Within r²SCAN+rVV10, a surface Ir atom (bonded to H and 9 Ir, and to Al of the adsorbate; 0.1 Å above the adsorbate-free surface's top heavy atom; one of 3 alike) beside reacted AlH3(NMe3) (split into C3H9AlN (on Ir) and 3 × H (on Ir)) on adsorbate-free Ir(111) (adsorbed at a surface density of 0.98 × 10¹⁴ per cm²) (remark: other products may be lower) is found to have an Ir-H bond distance of 1.63 Å, an Ir-Ir bond length (min) of 2.65 Å, a largest bond length d(Ir–Ir) of 2.92 Å and an Ir–Al bond length to the adsorbate of 2.38 Å.